Simulation summary

r²SCAN + SOC run on α-lithium alanate (P21/c), positive charge carriers (holes) finished: Seebeck coefficient at 900 K (doping 1e+18 per cm³) = 708 μV/K, Seebeck coefficient at 900 K (doping 1e+19 per cm³) = 510 μV/K, Seebeck coefficient at 900 K (doping 1e+20 per cm³) = 313 μV/K, Seebeck coefficient at 900 K (doping 1e+21 per cm³) = 130 μV/K
HSE06 + SOC run on Sn6SiO8 (F-43m), positive charge carriers (holes) finished: Seebeck coefficient at 900 K (doping 1e+18 per cm³) = 769 μV/K, Seebeck coefficient at 900 K (doping 1e+19 per cm³) = 570 μV/K, Seebeck coefficient at 900 K (doping 1e+20 per cm³) = 371 μV/K, Seebeck coefficient at 900 K (doping 1e+21 per cm³) = 170 μV/K
r²SCAN run on WPt (Pmma) finished: phonon energy below which half of the resistivity at 77 K lies = 16 meV
r²SCAN run on CaIn2F8 (C2/m), 300 K finished: cubic forces at classical thermal displacements percent of harmonic = 20, four phonon percent of heat carrying phonons scattering = 24, tunnelling percent of conductivity = 20
r²SCAN run on Cu6Zn3As4S12 (R3) finished: Frohlich mass (hole) = 0.69 m_e, Frohlich mass (electron) = 0.64 m_e
r²SCAN+U run on CuCr2O4 (I41/amd) finished: mean phonon frequency (Cu) = 150 cm-1, mean phonon frequency (Cr) = 323 cm-1, mean phonon frequency (O) = 479 cm-1
r²SCAN+U and HSE06 run on α-sodium manganese(III) oxide (C2/m) finished: electronic permittivity = 3.88, ionic permittivity = 6.49, refractive index = 1.97, birefringence = 0.524, reflectance below the gap = 0.106, electronic polarisability = 5.04 Å³ per formula unit
HSE06 + SOC run on Sr2(CN2)F2 (P-3m1), positive charge carriers (holes) (remark: The holes are so heavy that they may hop rather than move in bands, which the calculation assumes) finished: highest power factor over relaxation time (300 K) = 12 ×10¹⁰ W/(m K² s), highest power factor over relaxation time (600 K) = 13 ×10¹⁰ W/(m K² s), highest power factor over relaxation time (900 K) = 12 ×10¹⁰ W/(m K² s)
r²SCAN+U and HSE06 run on BiCrTiO6 (P42nm) (remark: signs depend on the cell's orientation) finished: piezoelectric strain coefficient (d15) = -8.2 pC/N, piezoelectric strain coefficient (d31) = -2.0 pC/N, piezoelectric strain coefficient (d33) = 2.0 pC/N
HSE06 + SOC run on Y3NbO7 (P-1), holes finished: Seebeck coefficient at 900 K (doping 1e+18 per cm³) = 827 μV/K, Seebeck coefficient at 900 K (doping 1e+19 per cm³) = 629 μV/K, Seebeck coefficient at 900 K (doping 1e+20 per cm³) = 431 μV/K, Seebeck coefficient at 900 K (doping 1e+21 per cm³) = 235 μV/K
r²SCAN+U run on Ca2NiWO6 (P21/c) finished: rms displacement along one axis at 298 K (Ca) = 0.083 Å, rms displacement along one axis at 298 K (Ni) = 0.065 Å, rms displacement along one axis at 298 K (W) = 0.056 Å, rms displacement along one axis at 298 K (O) = 0.080 Å
r²SCAN + SOC run on spinel zinc indate (Fd-3m), conduction electrons finished: Seebeck coefficient at 900 K (doping 1e+18 per cm³) = -443 μV/K, Seebeck coefficient at 900 K (doping 1e+19 per cm³) = -250 μV/K, Seebeck coefficient at 900 K (doping 1e+20 per cm³) = -93 μV/K